When La at the Si position (La_Si) in 3C-SiC (No. 216) (1 × 10²⁰ cm⁻³ neutral defects, each with 1 unpaired spin) is calculated with HSE06 (partly with r²SCAN force constants) + T-matrix and Boltzmann transport (remark: the same calculation in r2SCAN missed its lab check; leaves out scattering by the defect's spin or reorientation; from a small supercell, whose images affect the defect strongly), the mean phonon-defect scattering rate at 2 THz (force-constant perturbation only) is 1.4 ns⁻¹, the mean phonon-defect scattering rate at 3 THz (force-constant perturbation only) is 13 ns⁻¹, the mean phonon-defect scattering rate at 4 THz (force-constant perturbation only) is 220 ns⁻¹, the mean phonon-defect scattering rate at 6 THz (force-constant perturbation only) is 190 ns⁻¹, the mean phonon-defect scattering rate at 8 THz (force-constant perturbation only) is 140 ns⁻¹ and the mean phonon-defect scattering rate at 12 THz (force-constant perturbation only) is 65 ns⁻¹.